Computed values

Task: estimate the r2SCAN+D3(BJ) result for ordered Sb2Te2.5Se0.5 in Pm, no. 6 (remark: doubtful: it includes the strain energy of another functional's geometry).
Answer: ΔHf -0.14 eV/atom

Task: estimate the DFT-PBEsol result for GeSiO4 in C2.
Answer: ΔHf -2.29 eV/atom

When CsI3 (Pnma) is measured, the formation enthalpy is -0.935 eV/atom (orthorhombic).
Task: estimate the DFT-PBEsol result for CsI3 in Pnma, no. 62.
Answer: ΔHf -1.08 eV/atom

Q: What does DFT (LDA) give for MgCd3O4 in Amm2 (remark: doubtful: it includes the strain energy of another functional's geometry)?
A: The ΔHf is -1.57 eV/atom.

Task: estimate the MACE-MPA-0 (machine-learned potential) result for Sn2Si2Ge3C in Fmm2.
Answer: ΔHf 0.23 eV/atom

Q: What does DFT-r2SCAN give for AgTe2Se in I4/mmm, no. 139?
A: The ΔHf is -0.01 eV/atom.

Q: What does RPBE give for MoCrSi2 in P21 (remark: doubtful: it includes the strain energy of another functional's geometry)?
A: The ΔHf is -0.22 eV/atom.

Measurements on GeO2 (P42/mnm) find a formation enthalpy of -138.7 kcal/mol (tetragonal, 298 K).
Q: What does DFT (LDA) give for rutile GeO2 in P4_2/mnm, no. 136?
A: The ΔHf is -1.99 eV/atom.

Q: What does DFT-r2SCAN give for Zn2CdF2Br4 in I4/mmm, no. 139 (remark: doubtful: it includes the strain energy of another functional's geometry)?
A: The ΔHf is -1.45 eV/atom.

Task: estimate the SevenNet-l3i5 (machine-learned potential) result for SrMgScCd in P4mm, no. 99.
Answer: ΔHf -0.14 eV/atom

Q: What does DFT-r2SCAN give for SnGeSi6O16 in C2/m, no. 12 (remark: doubtful: it includes the strain energy of another functional's geometry)?
A: The ΔHf is -2.58 eV/atom.

Q: What does PET-OMat-S (machine-learned potential) give for L12 PrPt3 in Pm-3m, no. 221?
A: The ΔHf is -0.81 eV/atom.

Q: What does DFT-PBEsol give for In3Al2NAs4 in R3m?
A: The ΔHf is -0.13 eV/atom.

Task: estimate the WC result for PtAu in P-6m2, no. 187 (remark: doubtful: it includes the strain energy of another functional's geometry).
Answer: ΔHf 0.05 eV/atom

Q: What does DFT (LDA) give for PtNiGeSi in P2_1/m, no. 11 (remark: doubtful: it includes the strain energy of another functional's geometry)?
A: The ΔHf is -0.50 eV/atom.

Q: What does DFT-PBE give for LaRu2As2 in I4/mmm, no. 139 (remark: doubtful: it includes the strain energy of another functional's geometry)?
A: The ΔHf is -0.74 eV/atom.